r²SCAN gives Ca5Sn4 (C2/m) an enthalpy of formation of -0.73 eV/atom. r²SCAN gives Sc2W3Si4 (P21/c) a ħω_p (intraband, unscreened) of 1.89 eV, a smallest principal Drude plasma energy ħω_p of 1.78 eV, a lowest plasmon frequency of 20.14 eV, a solar energy absorption of an opaque layer of 46 %, a visible light transmission (VLT) through a 10 nm film of 25 % and a spectral width of the indefinite-permittivity range of 0.00 eV. r²SCAN predicts that SrPdIn2Ge (I4mm) has a worst-axis ρ0λ of 16.3 ×10⁻¹⁶ Ω m². r²SCAN gives As4 Ca2 Ir3 Ni1 (#115) a worst-axis ρ0λ of 55.3 ×10⁻¹⁶ Ω m².